Simulation summary

reaction Ru(CH2CHCHCH2)(PhEt)(g) + 24 N2O(g) → Ru(s) + 12 CO2(g) + 8 H2(g) + 24 N2(g), PhEt: ethylbenzene / r2SCAN+rVV10//rev-vdW-DF2 (remark: this method missed its lab check, putting depositions too far uphill) / electronic energy of reaction: -56.25 eV / free energy change of the reaction at 200 °C, 1 bar of each gas: -71.37 eV / free energy change of the reaction at 300 °C, 1 bar of each gas: -74.01 eV / free energy change of the reaction at 400 °C, 1 bar of each gas: -76.71 eV
the reaction 2 MoOCl3(g) + Si2H6(g) → Mo(s) + MoO2Cl2(g) + 2 SiCl2(g) + 3 H2(g) / r2SCAN+rVV10//rev-vdW-DF2 (remark: this method missed its lab check, putting depositions too far uphill) / electronic energy of reaction: 0.67 eV / free energy change of the reaction at 200 °C, 1 bar of each gas: -1.00 eV / free energy change of the reaction at 300 °C, 1 bar of each gas: -1.31 eV / free energy change of the reaction at 400 °C, 1 bar of each gas: -1.62 eV
the reaction Rh(acac)(cod)(g) + 3/2 CH3CH(CH3)OH(g) → Rh(s) + 3/2 CH3C(CH3)O(g) + CH2CO(g) + 5 C2H4(g) + CO(g), acac: acetylacetonate, cod: 1,5-cyclooctadiene / r2SCAN+rVV10//rev-vdW-DF2 (remark: this method missed its lab check, putting depositions too far uphill) / electronic energy of reaction: 6.57 eV / free energy change of the reaction at 200 °C, 1 bar of each gas: 0.82 eV / free energy change of the reaction at 300 °C, 1 bar of each gas: -0.24 eV / free energy change of the reaction at 400 °C, 1 bar of each gas: -1.29 eV